DFT results

r2SCAN+rVV10 gives the reaction SiHCl3(g) → SiHCl2* + Cl* (dissociative adsorption) at two neighbouring top atoms (bare Si and bare Si) on H-covered Si(111) surface, apart from the reacting sites (cell cross-section 1.15 nm² parallel to the surface) a zero-point correction to the activation barrier (from the adsorbed state) of -0.02 eV, a zero-point correction to the transition-state energy (relative to the separated reactants) of -0.01 eV, a zero-point correction to the adsorption energy before reaction of 0.01 eV and a zero-point correction to the reaction energy (from the separated reactants to the product) of 0.03 eV.